First-principles data

formula, space group, system, theory, result
CoPt2, I4/mmm, "(001) surface, outermost layer Pt, subsurface Co", r2SCAN, moment within spheres of topmost atoms (Pt) 0.33 μB; moment within spheres of topmost atoms (Co) 2.26 μB
SrZnNi(PO4)2, P-1, "(01-1) surface, outermost layer 2 O, subsurface O", r²SCAN+U, moment within spheres of topmost atoms (Ni) 1.68 μB
1T-vanadium dichloride, -, "(0001) surface, outermost layer Cl, subsurface V", r²SCAN+U+rVV10, moment within spheres of topmost atoms (V) 2.48 μB
MnPdSi, P-62m, "(20-21) surface, outermost layer a half layer of Pd, subsurface MnSi, pattern: 2 of 2 that end so", r2SCAN, moment within spheres of topmost atoms (Mn) 3.93 μB
LaFe2P2, I4/mmm, "(101) surface, outermost layer P, subsurface Fe", r2SCAN, moment within spheres of topmost atoms (Fe) 2.55 μB
NbMn2P12, C2/c, "(001) surface, outermost layer P, subsurface Mn", r2SCAN, moment within spheres of topmost atoms (Nb) 0.67 μB
NiSc7Cl12, R-3, "(11-20) surface, outermost layer Cl, subsurface Cl and Cl", r2SCAN, moment within spheres of topmost atoms (Sc) 0.00 μB
double perovskite La2CoIrO6, -, "(010) surface, outermost layer a half layer of O, subsurface a half layer of O and La", r2SCAN, moment within spheres of topmost atoms (Co) 2.30 μB; moment within spheres of topmost atoms (Ir) 0.66 μB
MnTiSb2O8, Cmmm, "(130) surface, outermost layer a half layer of Sb, subsurface 2 O", r²SCAN+U, moment within spheres of topmost atoms (Mn) 3.42 μB
EuRh2P2, I4/mmm, "(101) surface, outermost layer P, subsurface Rh", r2SCAN, moment within spheres of topmost atoms (Eu) 6.74 μB
B2 TiIr, -, "(100) surface, outermost layer a half layer of Ir, subsurface Ti", r2SCAN, moment within spheres of topmost atoms (Ir) 0.24 μB
V2FePt3, Cmmm, "(010) surface, outermost layer VPt, subsurface FePt", r2SCAN, moment within spheres of topmost atoms (V) 2.31 μB; moment within spheres of topmost atoms (Fe) 3.17 μB